Simulation summary

formula; symmetry; functional; result
Ge2NiTb; Immm; DFT-r2SCAN; "crystal density 8.60 g cm⁻³; signed distance to the hull of all other phases (positive above) 19 meV per atom; total density of states (TDOS) at E_F 0.37 per eV per atom"
Ag3Ca4In; R-3m; DFT (LDA); "crystal density 5.27 g cm⁻³; signed distance to the hull of all other phases (positive above) 15 meV per atom; total density of states (TDOS) at E_F 0.56 per eV per atom"
LaPdSb; P6_3/mmc; DFT-r2SCAN; "crystal density 7.95 g cm⁻³; signed distance to the hull of all other phases (positive above) -95 meV per atom; cohesion energy 4.79 eV per atom; total density of states (TDOS) at E_F 0.18 per eV per atom"
GaPd2Y; Pnma; DFT-r2SCAN; "crystal density 8.47 g cm⁻³; signed distance to the hull of all other phases (positive above) -14 meV per atom; cohesion energy 4.71 eV per atom; total density of states (TDOS) at E_F 0.57 per eV per atom"
Mg2P2Se6; C2/m; r²SCAN+rVV10; "crystal density 4.03 g cm⁻³; signed distance to the hull of all other phases (positive above) -93 meV per atom; cohesion energy 3.42 eV per atom"
NbCoAs; Pnma; DFT-PBEsol; "crystal density 9.22 g cm⁻³; signed distance to the hull of all other phases (positive above) -97 meV per atom; total density of states (TDOS) at E_F 0.77 per eV per atom"
Cd2SeTe3Zn2; Cmm2; DFT-r2SCAN; "crystal density 5.62 g cm⁻³; signed distance to the hull of all other phases (positive above) 38 meV per atom; cohesion energy 2.40 eV per atom"
CGe2Mo2; P6_3/mmc; DFT-r2SCAN; "crystal density 7.88 g cm⁻³; signed distance to the hull of all other phases (positive above) 143 meV per atom; cohesion energy 5.33 eV per atom; total density of states (TDOS) at E_F 0.43 per eV per atom"